TaSnSe2 (space group P63/mmc) / DFT (PBEsol) / Hill-averaged shear modulus G_H 25.48 GPa / Hill Young's modulus E_H 68.09 GPa / elastic constant C11 137.6 GPa / elastic constant C12 40.02 GPa / elastic constant C13 23.73 GPa / elastic constant C33 173.3 GPa
Y3MnAl3SiGe (space group P-6) / DFT (PBEsol) / enthalpy of mixing ΔH_mix from the P-62m end members Y3MnAl3Si2 and Y3MnAl3Ge2 0.181 meV/atom / Hill-averaged shear modulus G_H 72.12 GPa / Hill Young's modulus E_H 172.9 GPa / maximum zone-centre phonon frequency ω_max of the modelled cell 310.4 cm^-1 / Poisson's ratio ν_H in the Hill approximation 0.199 / aggregate compressional wave velocity V_P 6.245 km s⁻¹
orthorhombic Cu2ZnSiSe4 / DD-r2SCANH / calculated widest gap in the density of states around E_F 1.753 eV / calculated E_LUMO − E_HOMO 1.753 eV [expt.: band gap 2.2 eV (orthorhombic, wurtzite-derived)]
orthorhombic Cd2Hg2SSe3 (space group Amm2) / HSE06 hybrid DFT / heat of formation -0.51 eV atom⁻¹